DFT results

Task: estimate the LDA result for a sheet of WO2 in R3m (1 layer) (remark: doubtful: it includes the strain energy of another functional's geometry).
Answer: formation enthalpy -2.26 eV per atom

Task: estimate the MACE-MPA-0 (machine-learned potential) result for chalcopyrite InLiSe2.
Answer: formation enthalpy -0.89 eV per atom

Task: estimate the PBE+D3(BJ) result for a sheet of hexagonal GaTe (1 layer).
Answer: formation enthalpy -0.25 eV per atom

Q: What does PBE give for Ta2As3P in Cm (remark: doubtful: it includes the strain energy of another functional's geometry)?
A: The formation enthalpy is -0.49 eV per atom.

Task: estimate the PBE+D3(BJ) result for TiZrSnHfS8 in P2/m.
Answer: formation enthalpy -1.30 eV per atom

Task: estimate the PET-MAD-S 1.6+D3(BJ) (machine-learned potential) result for AlGa5P5As in Pm.
Answer: formation enthalpy -0.53 eV per atom

Q: What does PBEsol give for a sheet of V2Zr2S3Se5?
A: The formation enthalpy is -1.05 eV per atom.

Task: estimate the PBE result for Lu2Sc3N5 in Immm.
Answer: formation enthalpy -1.91 eV per atom

Q: What does PBEsol give for Co2RuV3Si3 in Imm2?
A: The formation enthalpy is -0.26 eV per atom.

Task: estimate the PBEsol result for CdCo2Si in P4/mmm (remark: doubtful: it includes the strain energy of another functional's geometry).
Answer: formation enthalpy -0.27 eV per atom

Task: estimate the PBE result for PdNiSi2 in Pmc21.
Answer: formation enthalpy -0.50 eV per atom

Task: estimate the PET-OMat-S (machine-learned potential) result for Hg2PI in R3m (remark: doubtful: it includes the strain energy of another functional's geometry).
Answer: formation enthalpy -0.06 eV per atom

Q: What does PBE+D3(BJ) give for Ga2AsP in Cm (remark: doubtful: it includes the strain energy of another functional's geometry)?
A: The formation enthalpy is -0.33 eV per atom.

Task: estimate the AM05 result for Zn17LuY in R3m.
Answer: formation enthalpy -0.26 eV per atom

Q: What does LDA give for InAlSc8N10 in P2/m?
A: The formation enthalpy is -1.98 eV per atom.

Q: What does PBE+D3(BJ) give for LuLaO3 in Pnma (remark: doubtful: it includes the strain energy of another functional's geometry)?
A: The formation enthalpy is -3.54 eV per atom.

Task: estimate the PET-OMat-S (machine-learned potential) result for In2CTe in R3m.
Answer: formation enthalpy 0.47 eV per atom

Q: What does r²SCAN give for MoWTa2 in Immm (remark: doubtful: it includes the strain energy of another functional's geometry)?
A: The formation enthalpy is -0.07 eV per atom.

Task: estimate the PET-OMat-S (machine-learned potential) result for NiS in Fm-3m.
Answer: formation enthalpy -0.20 eV per atom
Experiment gives NiS (millerite, R3m) a formation enthalpy of -82 kJ/mol (298.15 K).

Q: What does r²SCAN give for Ti4NbZr3Si8 in Pmm2 (remark: doubtful: it includes the strain energy of another functional's geometry)?
A: The formation enthalpy is -0.49 eV per atom.

Task: estimate the PBE result for NbLi3S4 in P-43m.
Answer: formation enthalpy -1.17 eV per atom

Task: estimate the r²SCAN result for Al3Pd2NiY3 in P-6.
Answer: formation enthalpy -0.80 eV per atom

Q: What does PET-OMAD-S (machine-learned potential) give for HgZn2S2Se in Imm2?
A: The formation enthalpy is -0.57 eV per atom.

Task: estimate the r²SCAN result for Ag3Ca3AsP2 in P-62m.
Answer: formation enthalpy -0.89 eV per atom